First-principles data

formula, symmetry, system, theory, remark, surface energy [J/m2]
Sc3SiSe2, "Immm, No. 71", "(010) facet, 10.8 Å film", HSE, doubtful: it includes the strain energy of another functional's geometry, 0.63